First-principles data

Formula & System & Theory & Remark & Bader charge on Re for defect charge state q = +1 [e] & Bader charge on Re for defect charge state q = 0 [e] & Bader charge on Re for defect charge state q = -1 [e] \\
\hline
diamond cubic Si & Re_Si defect & r2SCAN & may be far off, from a poor partition & -0.97 & -1.06 & -1.34 \\